First-principles data

DFT-r2SCAN predicts that cubic titanium nitride (#225) (in tension along [110], other stresses relaxed) has a lowest phonon frequency at 10% tensile strain (small-supercell wavevectors, translational modes excluded, negative if imaginary) of 1.51 THz and a lowest phonon frequency at 12.5% tensile strain (small-supercell wavevectors, translational modes excluded, negative if imaginary) of -0.18 THz.
DFT-r2SCAN gives hexagonal ruthenium (#194) (in uniaxial strain normal to (0001), lateral lattice held) (remark: past the first instability in r2SCAN) a lowest phonon frequency at 9% tensile strain (small-supercell wavevectors, translational modes excluded, negative if imaginary) of -2.46 THz and a lowest phonon frequency at 15% tensile strain (small-supercell wavevectors, translational modes excluded, negative if imaginary) of -4.64 THz.
DFT-r2SCAN gives SiO2 (P3121) (α-quartz structure, in tension along [0001], other stresses relaxed) (remark: past the first instability in r2SCAN) a lowest phonon frequency at 47.5% tensile strain (small-supercell wavevectors, translational modes excluded, negative if imaginary) of -2.33 THz.
DFT-r2SCAN gives cubic gallium arsenide (#216) (in compression along [111], other stresses relaxed) a lowest phonon frequency at 12% compressive strain (small-supercell wavevectors, translational modes excluded, negative if imaginary) of 1.66 THz and a lowest phonon frequency at 18% compressive strain (small-supercell wavevectors, translational modes excluded, negative if imaginary) of 1.65 THz.
DFT-r2SCAN gives cubic palladium (#225) (in shear on (111) along [11-2], other stresses relaxed) (remark: a lower, probably false magnetic state was set aside) a lowest phonon frequency on a small supercell's q-grid at shear strain γ = 17.5% (zone-center acoustic modes omitted, negative for an unstable mode) of 1.64 THz.
DFT-r2SCAN predicts that cubic iridium (#225) (in hydrostatic tension) (remark: past the first instability in r2SCAN) has a lowest phonon frequency at 8% mean linear strain (small-supercell wavevectors, translational modes excluded, negative if imaginary) of -1.10 THz and a lowest phonon frequency at 10% mean linear strain (small-supercell wavevectors, translational modes excluded, negative if imaginary) of -2.01 THz.
DFT-r2SCAN gives cubic germanium (#227) (in uniaxial strain normal to (111), lateral lattice held) a lowest phonon frequency at 15% tensile strain (small-supercell wavevectors, translational modes excluded, negative if imaginary) of 2.19 THz.
DFT-r2SCAN gives cubic rhodium (#225) (under a constant hydrostatic tension of 2 GPa, in tension along [111], other stresses relaxed, stress and strain counted from the hydrostatic state) (remark: run without spin, though a magnetic state lies lower at the highest stress; past the first instability in r2SCAN) a lowest phonon frequency at 10% tensile strain (small-supercell wavevectors, translational modes excluded, negative if imaginary) of -1.31 THz and a lowest phonon frequency at 17.5% tensile strain (small-supercell wavevectors, translational modes excluded, negative if imaginary) of -3.41 THz.
DFT-r2SCAN predicts that cubic cobalt disilicide (#225) (fluorite-type structure, under a constant hydrostatic pressure of 4 GPa, in tension along [111], other stresses relaxed, stress and strain counted from the hydrostatic state) (remark: the structure may change to another form before the highest stress; past the first instability in r2SCAN) has a lowest phonon frequency at 25% tensile strain (small-supercell wavevectors, translational modes excluded, negative if imaginary) of -1.61 THz and a lowest phonon frequency at 30% tensile strain (small-supercell wavevectors, translational modes excluded, negative if imaginary) of -3.15 THz.
DFT-r2SCAN gives AlN (P63mc) (wurtzite structure, in compression along [0001], other stresses relaxed) a lowest phonon frequency at 8% compressive strain (small-supercell wavevectors, translational modes excluded, negative if imaginary) of 6.32 THz.
DFT-r2SCAN predicts that C (Fd-3m) (under a constant hydrostatic pressure of 4 GPa, in tension along [111], other stresses relaxed, stress and strain counted from the hydrostatic state) has a lowest phonon frequency at 12.5% tensile strain (small-supercell wavevectors, translational modes excluded, negative if imaginary) of 13.78 THz.
DFT-r2SCAN predicts that cubic nickel monoaluminide (#221) (in tension along [100], other stresses relaxed) (remark: past the first instability in r2SCAN) has a lowest phonon frequency at 40% tensile strain (small-supercell wavevectors, translational modes excluded, negative if imaginary) of -1.03 THz, a lowest phonon frequency at 42.5% tensile strain (small-supercell wavevectors, translational modes excluded, negative if imaginary) of -2.02 THz, a lowest phonon frequency at 47.5% tensile strain (small-supercell wavevectors, translational modes excluded, negative if imaginary) of -3.19 THz and a lowest phonon frequency at 52.5% tensile strain (small-supercell wavevectors, translational modes excluded, negative if imaginary) of -4.71 THz.